We ran PBE+U on ordered Mg0.25Zn0.75O (No. 221) (remark: doubtful: it includes the strain energy of another functional's geometry) and found that its energy of mixing ΔE_mix (reference states: ZnO and MgO, both in space group Fm-3m) is -3.646 meV per atom.
We ran DFT-HSE06 on ordered Mg0.75Zn0.25O (No. 221) (remark: doubtful: it includes the strain energy of another functional's geometry) and found that its energy of mixing ΔE_mix (reference states: ZnO and MgO, both in space group Fm-3m) is -2.117 meV per atom.
We ran DFT-r2SCAN on ordered Mg0.625Zn0.375O (No. 139) (remark: doubtful: it includes the strain energy of another functional's geometry) and found that its energy of mixing ΔE_mix (reference states: ZnO and MgO, both in space group Fm-3m) is -3.477 meV per atom.